Computed values

Hf on Al's site next to Hf on Al's site in θ-Al2O3 (C2/m) (charge +1, spin 1/2, on the Al site with 6 O at a mean 1.93 Å and the Al site with 6 O at a mean 1.93 Å, about Cs symmetry, nucleus: Al with 4 O at 1.74 to 1.78 Å, 3.28 Å from the atom with the most spin, mean of 2 alike) was studied in r²SCAN on HSE06 geometries (remark: the isotropic part lacks core polarization), where its a_iso(²⁷Al) equals 7.71 MHz and its axial part b of the aluminum-27 hyperfine interaction (A∥ = A_iso + 2b) equals 0.71 MHz.